{"formula": "Sc6Co2Ga", "sg": "Immm", "xc": "r²SCAN", "remark": "the magnetic order is undecided", "net magnetic moment μ [μB per atom]": 0.0}
{"formula": "K₇Hg₄TlTe₄", "sg": "No. 215", "xc": "r2SCAN+rVV10", "net magnetic moment μ [μB per atom]": 0.0}
{"formula": "Li₂Ir", "sg": "No. 164", "xc": "r²SCAN", "net magnetic moment μ [μB per atom]": 0.0}
{"formula": "Y₃Au₇Sn₃", "sg": "No. 176", "xc": "r²SCAN", "net magnetic moment μ [μB per atom]": 0.0}
{"formula": "La₂CoHfO₆", "sg": "No. 14", "xc": "r2SCAN+U", "net magnetic moment μ [μB per atom]": 0.0}
{"formula": "Zr₈O₃N₆", "sg": "No. 166", "xc": "r²SCAN", "net magnetic moment μ [μB per atom]": 0.0}
{"formula": "Ca₃Pb₄S₇", "sg": "No. 12", "xc": "r2SCAN+rVV10", "net magnetic moment μ [μB per atom]": 0.0}
{"formula": "LaPd2", "sg": "P-62m", "xc": "r²SCAN", "net magnetic moment μ [μB per atom]": 0.0}
{"formula": "AgAu₂", "sg": "No. 71", "xc": "r²SCAN", "net magnetic moment μ [μB per atom]": 0.0}
{"formula": "Sc₂BiSb", "sg": "No. 166", "xc": "r²SCAN", "net magnetic moment μ [μB per atom]": 0.0}
{"formula": "KBaRh3PtBi4", "sg": "P1", "xc": "r2SCAN+rVV10", "net magnetic moment μ [μB per atom]": 0.0}
{"formula": "LiAlSiTe₄", "sg": "No. 82", "xc": "r2SCAN+rVV10", "net magnetic moment μ [μB per atom]": 0.0}